DFT results

Task: estimate the PBEsol+DMFT result for tetragonal Fe2OSc4 (I4/mmm) (cell parameters taken from Sc4Ga2O).
Answer: maximum long-time d-shell magnetic moment in the paramagnetic phase 1.553 μB, maximum equal-time d-shell moment 2.251 μB and quasiparticle mass enhancement 1/Z 3.149

Task: estimate the PBEsol+DMFT result for tetragonal AlNi9Sn2 (P4/mmm).
Answer: maximum long-time d-shell magnetic moment in the paramagnetic phase 0.191 μB, maximum equal-time d-shell moment 1.018 μB and quasiparticle mass enhancement 1/Z 1.634

Q: What does PBEsol+DMFT give for inverse perovskite InNTi3 (+1% (001) biaxial strain)?
A: The maximum long-time d-shell magnetic moment in the paramagnetic phase is 0.274 μB, the maximum equal-time d-shell moment is 1.629 μB and the quasiparticle mass enhancement 1/Z is 1.349.

Task: estimate the PBEsol+DMFT result for tetragonal Co3Pt5 (P4/mmm).
Answer: maximum long-time d-shell magnetic moment in the paramagnetic phase 1.317 μB, maximum equal-time d-shell moment 1.809 μB and quasiparticle mass enhancement 1/Z 2.554

Q: What does PBEsol+DMFT give for hexagonal MnN3Sr3 (P6_3/m) (+1% biaxial strain parallel to (0001), zero out-of-plane strain)?
A: The maximum long-time d-shell magnetic moment in the paramagnetic phase is 1.741 μB, the maximum equal-time d-shell moment is 2.313 μB and the quasiparticle mass enhancement 1/Z is 3.068.

Q: What does PBEsol+DMFT give for orthorhombic IrO8Ti2W (Cmm2) (ε_[001] = +1.5%, uniaxial)?
A: The maximum long-time d-shell magnetic moment in the paramagnetic phase is 0.077 μB, the maximum equal-time d-shell moment is 1.171 μB and the quasiparticle mass enhancement 1/Z is 1.019.

Q: What does PBEsol+DMFT give for ZrMnPd6 (P4/mmm)?
A: The maximum long-time d-shell magnetic moment in the paramagnetic phase is 4.089 μB and the maximum equal-time d-shell moment is 4.168 μB.

Q: What does PBEsol+DMFT give for trigonal BaO6RhSb (P-31c)?
A: The maximum long-time d-shell magnetic moment in the paramagnetic phase is 1.343 μB and the maximum equal-time d-shell moment is 1.852 μB.

Q: What does PBEsol+DMFT give for orthorhombic Co5MoNbW (Amm2)?
A: The maximum long-time d-shell magnetic moment in the paramagnetic phase is 0.320 μB, the maximum equal-time d-shell moment is 1.758 μB and the quasiparticle mass enhancement 1/Z is 1.440.

Task: estimate the PBEsol+DMFT result for cubic Cu6Se8TiW (F-43m).
Answer: maximum long-time d-shell magnetic moment in the paramagnetic phase 0.030 μB and maximum equal-time d-shell moment 1.489 μB

Q: What does PBEsol+DMFT give for tetragonal CuLu2O4 (I4/mmm)?
A: The maximum long-time d-shell magnetic moment in the paramagnetic phase is 0.227 μB, the maximum equal-time d-shell moment is 0.800 μB and the quasiparticle mass enhancement 1/Z is 2.071.

Task: estimate the PBEsol+DMFT result for trigonal Br6CdCrIn (P312).
Answer: maximum long-time d-shell magnetic moment in the paramagnetic phase 3.176 μB and maximum equal-time d-shell moment 3.350 μB

Q: What does PBEsol+DMFT give for tetragonal CFe2RuZn (P4/mmm) (5 GPa)?
A: The maximum long-time d-shell magnetic moment in the paramagnetic phase is 1.309 μB, the maximum equal-time d-shell moment is 2.046 μB and the quasiparticle mass enhancement 1/Z is 3.465.

Task: estimate the PBEsol+DMFT result for orthorhombic GeRu (Pnma).
Answer: maximum long-time d-shell magnetic moment in the paramagnetic phase 0.140 μB, maximum equal-time d-shell moment 1.468 μB and quasiparticle mass enhancement 1/Z 1.181

Task: estimate the PBEsol+DMFT result for Mg2RhAl3 (R-3m).
Answer: maximum long-time d-shell magnetic moment in the paramagnetic phase 0.027 μB, maximum equal-time d-shell moment 1.049 μB and quasiparticle mass enhancement 1/Z 1.021

Q: What does PBEsol+DMFT give for hexagonal CoFeIn (P6_3/mmc)?
A: The maximum long-time d-shell magnetic moment in the paramagnetic phase is 2.362 μB and the maximum equal-time d-shell moment is 2.618 μB.

Task: estimate the PBEsol+DMFT result for hexagonal Fe6GaGe2 (P-62m).
Answer: maximum long-time d-shell magnetic moment in the paramagnetic phase 1.393 μB, maximum equal-time d-shell moment 2.153 μB and quasiparticle mass enhancement 1/Z 2.949

Q: What does PBEsol+DMFT give for tetragonal MgPdPt4Sb (P4/mmm) (+0.75% (001) biaxial strain)?
A: The maximum long-time d-shell magnetic moment in the paramagnetic phase is 0.006 μB, the maximum equal-time d-shell moment is 0.662 μB and the quasiparticle mass enhancement 1/Z is 1.005.

Task: estimate the PBEsol+DMFT result for ScCr4C4 (I4/m).
Answer: maximum long-time d-shell magnetic moment in the paramagnetic phase 0.268 μB, maximum equal-time d-shell moment 1.870 μB and quasiparticle mass enhancement 1/Z 1.267

Q: What does PBEsol+DMFT give for Cr6Al2GaB6 (C2/m)?
A: The maximum long-time d-shell magnetic moment in the paramagnetic phase is 0.268 μB, the maximum equal-time d-shell moment is 1.896 μB and the quasiparticle mass enhancement 1/Z is 1.298.

Q: What does PBEsol+DMFT give for monoclinic CaCl4Mn (P2/m)?
A: The maximum long-time d-shell magnetic moment in the paramagnetic phase is 4.877 μB and the maximum equal-time d-shell moment is 4.889 μB.

Q: What does PBEsol+DMFT give for orthorhombic Ge4Ni4Zr3 (Immm)?
A: The maximum long-time d-shell magnetic moment in the paramagnetic phase is 0.061 μB, the maximum equal-time d-shell moment is 1.002 μB and the quasiparticle mass enhancement 1/Z is 1.201.

Task: estimate the PBEsol+DMFT result for tetragonal CaGe4LaNi4 (P4/mmm).
Answer: maximum long-time d-shell magnetic moment in the paramagnetic phase 0.085 μB, maximum equal-time d-shell moment 0.985 μB and quasiparticle mass enhancement 1/Z 1.214

Task: estimate the PBEsol+DMFT result for rhombohedral F6PbPd (R-3m).
Answer: maximum long-time d-shell magnetic moment in the paramagnetic phase 0.049 μB and maximum equal-time d-shell moment 1.020 μB

Task: estimate the PBEsol+DMFT result for Ti5SnGa2O2 (Amm2).
Answer: maximum long-time d-shell magnetic moment in the paramagnetic phase 0.183 μB, maximum equal-time d-shell moment 1.613 μB and quasiparticle mass enhancement 1/Z 1.235

Task: estimate the PBEsol+DMFT result for orthorhombic CoGeSi (Pnma) (ε_[010] = -1%, uniaxial).
Answer: maximum long-time d-shell magnetic moment in the paramagnetic phase 0.141 μB, maximum equal-time d-shell moment 1.335 μB and quasiparticle mass enhancement 1/Z 1.262

Q: What does PBEsol+DMFT give for tetragonal CoGaNi6 (P4/mmm)?
A: The maximum long-time d-shell magnetic moment in the paramagnetic phase is 1.346 μB, the maximum equal-time d-shell moment is 1.774 μB and the quasiparticle mass enhancement 1/Z is 2.631.

Task: estimate the PBEsol+DMFT result for Sr3V2Se7 (I4/mmm).
Answer: maximum long-time d-shell magnetic moment in the paramagnetic phase 1.096 μB, maximum equal-time d-shell moment 2.035 μB and quasiparticle mass enhancement 1/Z 1.972

Q: What does PBEsol+DMFT give for trigonal OTi6 (P-31m)?
A: The maximum long-time d-shell magnetic moment in the paramagnetic phase is 0.111 μB, the maximum equal-time d-shell moment is 1.648 μB and the quasiparticle mass enhancement 1/Z is 1.251.

Q: What does PBEsol+DMFT give for tetragonal Al5Cu3Ru (I-4m2) (ε_[100] = +2.4%, uniaxial)?
A: The maximum long-time d-shell magnetic moment in the paramagnetic phase is 0.255 μB, the maximum equal-time d-shell moment is 1.524 μB and the quasiparticle mass enhancement 1/Z is 1.150.

Task: estimate the PBEsol+DMFT result for orthorhombic Ag2CuF4 (Cmce) (+0.5% (001) biaxial strain).
Answer: maximum long-time d-shell magnetic moment in the paramagnetic phase 0.938 μB and maximum equal-time d-shell moment 0.981 μB

Q: What does PBEsol+DMFT give for monoclinic MoSSe3Sn (Pm)?
A: The maximum long-time d-shell magnetic moment in the paramagnetic phase is 0.376 μB, the maximum equal-time d-shell moment is 1.871 μB and the quasiparticle mass enhancement 1/Z is 1.222.